Within a mean-field microkinetic model on rev-vdW-DF2 (worse than guessing on published processes), RhSi thermal ALD with sequential Rh(C2H4)2Cp and Si2H6 pulses on Si-terminated RhSi(011) (MnP-type cell with b < a < c) (doses: 10 Pa for 2 s then 100 Pa for 10 s, with 5 s purges) (remark: this model missed its lab check; the model has no sink for the precursor's carbon, so any that stays limits growth; no growth of RhSi, with solid SiC favoured; that may be false, as this functional puts deposition too far uphill) is found to have a net growth per cycle of rhodium at a deposition temperature of 200 °C of 0.00 atoms/nm² and a net growth per cycle of silicon at a deposition temperature of 200 °C of 0.00 atoms/nm².
Within a mean-field microkinetic model on RPBE//rev-vdW-DF2 (worse than guessing on published processes), thermal ALD of Rh on Rh(211) from Rh(acac)(CO)2, then NH3 (doses: 10 Pa for 2 s then 100 Pa for 10 s, with 5 s purges, acac: acetylacetonate) (remark: this model missed its lab check; every site acts as a step edge in the model; the precursor already loosens a ligand as it lands; the model has no sink for the precursor's carbon, so any that stays limits growth; saturation is unsure, as dense layers rebuild the surface; no growth of Rh, with solid C favoured; that may be false, as this functional puts deposition too far uphill) is found to have a net growth per cycle of rhodium at a deposition temperature of 200 °C of 0.0054 atoms/nm².